Computed values

1. HfRh2Cu (P4/mmm): TPSS density of states within about 0.2 eV of the Fermi energy 0.872 states/eV per atom, Fermi-surface average of v_F 2.878 10⁵ m/s
2. MoNbS3Se (No. 156), +1.5% [11-20] uniaxial strain: HSEsol density of states within about 0.2 eV of the Fermi energy 0.390 states/eV per atom
3. Lu4SnC2Sb (P-6m2): AM05 atomic volume 19.8 A^3/atom
4. GaPSSe3 (No. 1): GGA-PBEsol lowest ω_opt(Γ) (< 0 if imaginary) 53.08 cm⁻¹, ⟨ε_∞⟩ 7.438, n_∞ (orientational average) 2.727
5. TiVCN (No. 160), at 7.5 gigapascals: r2SCAN meta-GGA a-axis lattice constant 2.940 Å, lattice parameter c 14.49 Å, crystallographic density D_x 5.735 g/cm^3, average nearest-neighbor distance 2.067 Å, shortest center-to-vertex distance in the C coordination polyhedron 2.042 Å, largest C–ligand distance in the first coordination shell 2.090 Å
6. Ta2Pd (P4/nmm): HISS+SOC calculated VBM–CBM gap 0.00 eV
7. TaLi7O6 (No. 146): r2SCAN meta-GGA ΔE_f -2.38 eV per atom
8. tungsten trisulphide (WS3) (No. 191): HSE12s+SOC calculated VBM–CBM gap 0.00 eV
9. ordered Zr0.5Ti0.5Se2 (No. 10): r2SCAN+rVV10 lowest ω_opt(Γ) (< 0 if imaginary) -33.51 cm⁻¹
10. CsRbC2N2 (Pmm2): r2SCAN0 calculated VBM–CBM gap 7.59 eV
11. HgCuAs (No. 186): r2SCAN meta-GGA atomic volume 21.6 A^3/atom
12. ordered Ta0.4Nb0.6N (No. 187): PET-OMat-S (machine-learned potential) second-order elastic constant C44 193.2 GPa, Poisson's ratio from the Hill-averaged bulk and shear moduli 0.231, longitudinal sound velocity v_l (polycrystalline) 7.585 km s⁻¹, v_t (polycrystal) 4.489 km s⁻¹, Debye temperature from elastic constants 664.8 K
13. ScYNa2S4 (No. 10): HSE06 hybrid DFT atomic volume 21.4 A^3/atom
14. ordered Ge0.5Si1.5C3 (No. 8), at 10 gigapascals: HSE06 hybrid DFT calculated VBM–CBM gap 0.00 eV
15. Pt2PdV (No. 123): rev-vdW-DF2 net magnetic moment μ 0.30 μ_B/atom
16. GaRu2SrAs (No. 107): r2SCAN meta-GGA a-axis lattice constant 4.334 Å, lattice parameter c 10.30 Å, crystallographic density D_x 7.454 g/cm^3, average nearest-neighbor distance 2.607 Å, average nearest-neighbor distance around Ga (CN = 4) 2.454 Å
17. ordered Cs0.5K0.5SbS0.5Se1.5 (No. 1): GGA-PBEsol ΔE_f -0.68 eV per atom
18. PtAu2 (P-3m1): HSE06 hybrid DFT density of states within about 0.4 eV of the Fermi energy 0.321 states/eV per atom
19. AsNO (No. 9), lattice parameters set to PNO values: DFT-LDA calculated min. direct gap 3.454 eV
20. W4SiC2P (P-6m2): PET-OMAD-S (machine-learned potential) (remark: without LO-TO splitting) maximum zone-center phonon frequency (no LO-TO splitting) 620 cm⁻¹
21. Ga4NP2Sb (P3m1): HSE06 hybrid DFT (remark: without LO-TO splitting) maximum zone-center phonon frequency (no LO-TO splitting) 615 cm⁻¹
22. InTi4MgN2 (No. 187): HSE06 hybrid DFT (remark: doubtful: it includes the strain energy of another functional's geometry) ΔE_f -1.08 eV per atom
23. ordered MoSi0.5Ge0.5 (No. 38): HSE06 hybrid DFT calculated VBM–CBM gap 0.00 eV
24. ordered FrRb1.5K0.5H3 (No. 8): GGA-PBEsol ΔE_f -0.16 eV per atom